First-principles data

## interstitial H near the interface of Al2O3 on Ge(001), 1.8 Å into the amorphous Al2O3 from interface 1, the upper (001) face of Ge against Al2O3, bonded to 1 O at charge +1, bonded to 1 O at charge -1, Fermi level at the VBM of Ge, against H2 molecules
r2SCAN results
remark: one site in one model; not checked against measurements
E_form(q = +1): -0.66 eV